DFT results

Task: estimate the DFT-PBEsol result for Ga2AlPAs2 (Cm) (remark: without LO-TO splitting).
Answer: highest-frequency Γ mode without LO–TO splitting 415 cm-1